Simulation summary

amorphous Si$_2$N$_2$O with 1.7 NH$_2$, 3.4 OH and 3.4 NH per 100 Å², recoil ejection of O from the surface, O atom 2.79 Å below the topmost atom, with 2 O-Si bonds to the surface, recoil along the outward surface normal, 1.18 nm² cell, 0 K / r2SCAN (remark: a learned potential made the glass) / mean length of its O-Si bonds to the surface before the kick 1.63 Å / Bader partial charge on the recoil oxygen atom before it is kicked -1.64 e / mean partial charge from Bader analysis on the silicon attached to it before momentum transfer 3.13 e
gaseous WCl5(NCMe), name: (acetonitrile)pentachlorotungsten / PBE0-D3(BJ)//ωB97X-D3(BJ) (remark: not checked against measurements; the ion may have a lower form) / adiabatic electron affinity 2.98 eV
Br-terminated Si(100)-(2×1) (one Br per dimer atom), C atom (in C2H6In; bonded to 3 H and In; one of 2 alike) of reacted InMe3 (split into C2H6BrIn (with Br from the slab, with no bond to the surface) and CH3 (on Si)), adsorbed at an areal density of 0.85/nm² / HSE06 ΔSCF on r2SCAN+rVV10 geometries (remark: its lab check passed, but had no case like this; other products may be lower) / C 1s BE (vs. E$_{vac}$ of the adsorbate-free surface, one-point calibration to experiment) 288.59 eV
Zn on Al's site near the interface of amorphous Al2O3 on amorphous InGa3Zn2O8, 2.0 Å into the amorphous Al2O3 from interface 2, at a site bonded to 4 O / r2SCAN (remark: one site in one model; a metastable level in HSE06; involves a charge at which the stack's own anions bond to each other; not converged with the cell's size; the same calculation in HSE06 missed its lab check) / defect level (+1/0) above E$_V$ of a-InGa$_3$Zn$_2$O$_8$ 0.46 eV